K on Zn's site in zincite (ZnO) (charge -1) was studied in r²SCAN, where its Bader charge of Zn (one atom 5.0 Å from the defect's centre) equals 1.30 e.

Within r²SCAN on r²SCAN+rVV10 geometries, a surface Zn atom (bonded to 4 O; 1.9 Å below the adsorbate-free surface's top heavy atom) beside reacted TaCl5 (split into Cl4Ta (on In and O) and Cl (on Ga)) on amorphous InGaZnO4 bearing 6.9 OH groups per square nanometer (at a coverage of 0.86/nm²) (remark: one small patch, and a learned potential made the glass; the surface is metastable, as it has a lower form; other products may be lower) is found to have a Bader charge of Zn (ground state) of 1.33 e and a Bader charge of Zn (with the core hole, counting its charge) of 1.93 e.

Within r²SCAN+rVV10, Zn adatom on a free-standing 1H-MoSe2 monolayer with a V_Se2 column vacancy (top and bottom Se of the same column missing) (at its adsorption site) is found to have a Bader charge of Zn of 0.29 e, a Hirshfeld moment of Zn of 0.00 μB, a net spin moment of 0 μB and a shortest Zn-Mo distance of 2.57 Å.

Within r²SCAN, amorphous Al2SiO5 with one added Zn atom (charge q = +2, average of all cells) (remark: a learned potential made the glass) is found to have a Bader charge of Zn (at the transition state of migration) of 1.34 e, a net spin moment (at the transition state of migration) of 0 μB, a distance from Zn to its nearest atom (at the transition state of migration) of 1.91 Å and a strain energy of the glass (at the transition state of migration) of 2.70 eV.

A nearest-neighbor Zn(Al)–C(Al) pair in α-Al2O3 (charge 0, atom: Zn with 6 O at 1.91 to 2.19 Å, part of the defect) was studied in r²SCAN, where its Bader charge of Zn (ground state) equals 1.37 e.

Zn on Al's site at the prismatic stacking fault on (11-20) in AlN [P63mc] (with a shift of 1/2[1-101], charge -1) was studied in r²SCAN, where its Bader charge of Zn (on the site nearest the fault plane) equals 1.07 e, its distance from Zn to its nearest atom (on the site nearest the fault plane) equals 1.956 Å, its Bader charge of Zn (far from the fault) equals 1.10 e and its distance from Zn to its nearest atom (far from the fault) equals 2.016 Å.

Substitutional Zn solute on the Pt site at a coherent (111) twin boundary in Pt [Fm-3m] was studied in r²SCAN, where its Bader charge of Zn (on the site nearest the fault plane) equals 0.80 e, its distance from Zn to its nearest atom (on the site nearest the fault plane) equals 2.756 Å, its Bader charge of Zn (far from the fault) equals 0.81 e, its distance from Zn to its nearest atom (far from the fault) equals 2.745 Å and its relaxation volume (far from the fault) equals -2.0 Å³.

The point defect Zn(Ti) in TiAlN2 [I41/amd] (ordered alloy) was studied in r²SCAN, where its Bader charge of Zn equals 1.21 e, its magnetic moment of Zn equals 0.0 μB, its relaxation volume equals 1.0 Å³ and its shortest Zn-N distance equals 2.11 Å.